First-principles data

Within r²SCAN+rVV10, r-BN (space group R3m) is found to have a ρ_calc of 2.34 g cm⁻³, a ΔE vs. competing phases of -1229 meV atom⁻¹ and a cohesion energy of 6.96 eV per atom. In experiments on it, the density is 2.25 g/cm³ (rhombohedral). In experiments on BN (phase not stated), the cohesive energy is 6.68 eV per atom (tetrahedrally bonded form).
Within DFT (r2SCAN), YScSi2O4N2 (space group C2/c) is found to have a ρ_calc of 4.15 g cm⁻³, a ΔE vs. competing phases of 6 meV atom⁻¹ and a cohesion energy of 6.71 eV per atom.
Hg1 S2 W1 (space group P-3m1) was studied in r²SCAN+rVV10, where its ρ_calc equals 9.39 g cm⁻³, its ΔE vs. competing phases equals 16 meV atom⁻¹, its cohesion energy equals 4.49 eV per atom and its density of states at the Fermi energy equals 0.10 per eV per atom.
Within DFT (r2SCAN), Mo4 Sb1 Ta3 (space group R3) is found to have a ρ_calc of 12.73 g cm⁻³, a ΔE vs. competing phases of 160 meV atom⁻¹, a cohesion energy of 6.15 eV per atom and a density of states at the Fermi energy of 0.80 per eV per atom.
Ga4 Ni1 Zn1 (space group P4/mmm) was studied in DFT (PBEsol), where its ρ_calc equals 7.21 g cm⁻³, its ΔE vs. competing phases equals 55 meV atom⁻¹ and its density of states at the Fermi energy equals 0.36 per eV per atom.
Within r²SCAN+U+rVV10, F1 O1 V1 (space group P21/m) is found to have a ρ_calc of 4.76 g cm⁻³ and a ΔE vs. competing phases of 20 meV atom⁻¹. Experiment gives F1 O1 V1 (rutile, P42/mnm) a density of 4.46 g/cm³ (directly observed density).
Within r²SCAN+rVV10, rock salt MgS (space group Fm-3m) is found to have a ρ_calc of 2.68 g cm⁻³, a ΔE vs. competing phases of -846 meV atom⁻¹ and a cohesion energy of 4.15 eV per atom. Measurements on it find a density of 2.68 g/cm³ (cubic, theoretical density) and a cohesive energy of 739 kJ/mol, or 3.83 eV per atom (heats of formation).
Within DFT (r2SCAN), K6 Na6 O6 W1 (space group R-3) is found to have a ρ_calc of 2.27 g cm⁻³, a ΔE vs. competing phases of 92 meV atom⁻¹, a cohesion energy of 3.19 eV per atom and a density of states at the Fermi energy of 0.21 per eV per atom.
Ga1 Ge1 Se1 (space group P-3m1) was studied in r²SCAN+D4, where its ρ_calc equals 5.08 g cm⁻³ and its ΔE vs. competing phases equals 9 meV atom⁻¹.
Within DFT (r2SCAN), N7 Zr8 (space group Fm-3m) is found to have a ρ_calc of 7.11 g cm⁻³, a ΔE vs. competing phases of 12 meV atom⁻¹, a cohesion energy of 7.10 eV per atom and a density of states at the Fermi energy of 0.44 per eV per atom.
Be1 O3 Si1 (space group C222) was studied in DFT (r2SCAN), where its ρ_calc equals 3.12 g cm⁻³, its ΔE vs. competing phases equals 174 meV atom⁻¹ and its cohesion energy equals 6.24 eV per atom.
Within DFT (r2SCAN), Ge3AsO8 (space group Immm) is found to have a ρ_calc of 5.96 g cm⁻³, a ΔE vs. competing phases of 126 meV atom⁻¹, a cohesion energy of 4.61 eV per atom and a density of states at the Fermi energy of 0.17 per eV per atom.
Ga3P3N8 (space group P-1) was studied in DFT (r2SCAN), where its ρ_calc equals 4.46 g cm⁻³ and its cohesion energy equals 4.63 eV per atom.
Within DFT (r2SCAN), Ca1 Na8 Pd1 (space group Cmcm) is found to have a ρ_calc of 1.58 g cm⁻³, a ΔE vs. competing phases of 14 meV atom⁻¹, a cohesion energy of 1.60 eV per atom and a density of states at the Fermi energy of 0.41 per eV per atom.
Al1 Li1 N8 Si3 W2 (space group Pmma) was studied in DFT (r2SCAN), where its ρ_calc equals 6.31 g cm⁻³, its ΔE vs. competing phases equals 17 meV atom⁻¹ and its cohesion energy equals 6.05 eV per atom.
Within r²SCAN+rVV10, NiAs-type NiTe is found to have a ρ_calc of 8.59 g cm⁻³, a ΔE vs. competing phases of 35 meV atom⁻¹, a cohesion energy of 3.88 eV per atom and a density of states at the Fermi energy of 0.65 per eV per atom. Measurements on NiTe (P63/mmc) find a density of 8.08 g/cm³ (NiAs type, powder, pycnometry) and a cohesive energy of 660 kJ/mol, or 3.42 eV per atom (heats of formation).
MgIr2Ga2 (space group P-3m1) was studied in r²SCAN+rVV10, where its ρ_calc equals 11.31 g cm⁻³, its ΔE vs. competing phases equals 183 meV atom⁻¹, its cohesion energy equals 4.96 eV per atom and its density of states at the Fermi energy equals 0.42 per eV per atom.
N3 P1 Si1 (space group Cc) was studied in DFT (r2SCAN), where its ρ_calc equals 2.99 g cm⁻³ and its cohesion energy equals 5.30 eV per atom.
Hf1 N6 Sc1 Zn6 (space group P-3m1) was studied in DFT (r2SCAN), where its ρ_calc equals 7.19 g cm⁻³, its ΔE vs. competing phases equals 119 meV atom⁻¹, its cohesion energy equals 3.97 eV per atom and its density of states at the Fermi energy equals 0.15 per eV per atom.
Within DFT (r2SCAN), half-Heusler ZrCoBi is found to have a ρ_calc of 10.09 g cm⁻³, a ΔE vs. competing phases of -94 meV atom⁻¹ and a cohesion energy of 4.65 eV per atom.
Cu3 Re6 S5 Se3 Te3 Tl1 (space group R3c) was studied in DFT (r2SCAN), where its ρ_calc equals 8.43 g cm⁻³ and its cohesion energy equals 4.58 eV per atom.
Mn1 O8 Sr3 V2 (space group P21) was studied in r²SCAN+U, where its ρ_calc equals 5.11 g cm⁻³ and its ΔE vs. competing phases equals 30 meV atom⁻¹.
NbSe2 (space group P63/mmc) was studied in DFT (PBEsol), where its ρ_calc equals 6.66 g cm⁻³, its ΔE vs. competing phases equals -23 meV atom⁻¹ and its density of states at the Fermi energy equals 0.89 per eV per atom. When it is measured, the density is 6.3 g/cm³ (2H).
Cu2 O4 Se1 (space group C2/m) was studied in r²SCAN+U, where its ρ_calc equals 4.36 g cm⁻³ and its ΔE vs. competing phases equals 65 meV atom⁻¹.
Within DFT (r2SCAN), B3 Be1 Re1 Y1 (space group Pbam) is found to have a ρ_calc of 8.00 g cm⁻³, a ΔE vs. competing phases of 92 meV atom⁻¹, a cohesion energy of 6.19 eV per atom and a density of states at the Fermi energy of 0.01 per eV per atom.
C2 Hf1 Sc1 (space group R-3m) was studied in DFT (r2SCAN), where its ρ_calc equals 8.13 g cm⁻³, its ΔE vs. competing phases equals 124 meV atom⁻¹, its cohesion energy equals 7.12 eV per atom and its density of states at the Fermi energy equals 0.46 per eV per atom.
Ge2 O7 Sr3 (space group I4/mmm) was studied in DFT (r2SCAN), where its ρ_calc equals 5.93 g cm⁻³, its ΔE vs. competing phases equals 76 meV atom⁻¹ and its cohesion energy equals 5.33 eV per atom.
Ge2 Mn2 Na1 (space group I4/mmm) was studied in revTPSS, where its ρ_calc equals 5.37 g cm⁻³ and its density of states at the Fermi energy equals 0.43 per eV per atom.
Within r²SCAN+D4, Al2 C1 (space group R-3m) is found to have a ρ_calc of 2.78 g cm⁻³, a ΔE vs. competing phases of 150 meV atom⁻¹ and a density of states at the Fermi energy of 0.16 per eV per atom.
Within DFT (r2SCAN), DySc2Ru2Ir (space group P4/mmm) is found to have a ρ_calc of 10.37 g cm⁻³, a ΔE vs. competing phases of 40 meV atom⁻¹ and a density of states at the Fermi energy of 0.44 per eV per atom.
Within DFT (r2SCAN), Al1 Ga1 Zn1 (space group P3m1) is found to have a ρ_calc of 5.65 g cm⁻³, a ΔE vs. competing phases of 77 meV atom⁻¹, a cohesion energy of 2.56 eV per atom and a density of states at the Fermi energy of 0.37 per eV per atom.
Within DFT (r2SCAN), O6 Rb1 Te2 (space group P63mc) is found to have a ρ_calc of 5.45 g cm⁻³, a ΔE vs. competing phases of 18 meV atom⁻¹ and a cohesion energy of 3.74 eV per atom.